Calculated properties

- Ti₃Ta₂C₄ in C2/m, monoclinic: r2SCAN meta-GGA compression modulus 234 GPa
- ZnIn₂SeS₃ in P2/m, monoclinic: r2SCAN meta-GGA compression modulus 33 GPa
- CaNi4Sb2 in I4/mcm: r2SCAN meta-GGA compression modulus 125 GPa
- Ca₂Ni(OH)₆ in P2₁/c, monoclinic: r²SCAN+U compression modulus 62 GPa
- CaLaGe₃ in Cmcm, orthorhombic: r2SCAN meta-GGA compression modulus 61 GPa
- Zr₂CAs in P6₃/mmc, hexagonal: DFT (PBEsol) compression modulus 174 GPa
- Ce₃GeO₈ in I4̄2m, tetragonal: r2SCAN meta-GGA compression modulus 166 GPa
- Co₅Al₆ in Immm, orthorhombic: r2SCAN meta-GGA compression modulus 152 GPa